Computed values

r2SCAN run on W2Mo2RuRhCo10 (space group Imm2, orthorhombic) (remark: doubtful: it includes the strain energy of another functional's geometry) finished: E_mix (ref. WMoRhCo5 and WMoRuCo5, both Amm2) = -16.42 meV per atom